SiH adsorbed on the Ir (100) facet by rev-vdW-DF2 => Bader net charge Q_ads 0.85 e, adsorption-induced work function change at a coverage of one adsorbate per 1.19 nm² -0.15 eV, highest harmonic wavenumber of the adsorbate 2124 cm-1
reaction SiH3N(CH3)2* → N(CH3)2* + SiH3* on Ru/Si-terminated CsCl-type RuSi(110) precovered with 6.2 CO per nm², periodic surface cell of 0.97 square nanometres by harmonic transition-state theory on r2SCAN+rVV10//rev-vdW-DF2 (remark: the same calculation in rev-vdW-DF2 missed its lab check on clean surfaces' barriers; the surface itself rearranges; no saddle was found on the path; may be too fast, as any rise to the separated fragments isn't counted) => log10 of the unblocked reaction probability per gas-surface encounter at 300 °C (no blocking by the layer) 0.0
AlP (F-43m) with Se replacing 1.56% of the P atoms (3.8×10²⁰ cm⁻³), neutral dopants on a regular lattice, r2SCAN cell of the dopant-free crystal, SOC off by HSE06 on r2SCAN geometries (remark: this method missed its lab check) => calculated Δ(EC − EV) of the pristine host with the same density n of jellium-compensated electrons -0.024 eV, electron optical effective mass (undoped host, same electron concentration, jellium background) 0.371 mₑ, intraband plasma frequency of the pure host at equal electron doping with a homogeneous neutralizing background 1.19 eV
Co-doped layered hexagonal ZnO (4.17% of cation sites, layers held flat), σ = 0, single SQS configuration, Zn46Co2O48 by r2SCAN+rVV10 (remark: not checked against measurements) => a-axis lattice constant 3.413 angstrom, unit-cell parameter c 4.441 angstrom